DFT results

orthorhombic InGaN2 (Amm2), In_Ga^0 center (site 1 of 2), 32-atom cell, from the pure elements; DFT (PBEsol); formation energy 1.20 eV
monoclinic Nb2PtSi2 (C2/m), V_Pt^0 center, 30-atom cell, from the pure elements; DFT (PBEsol); formation energy 1.70 eV